First-principles data

formula; space group; theory; calculated VBM–CBM gap [eV]
TaIn; Pm-3m, #221; WC; 0.00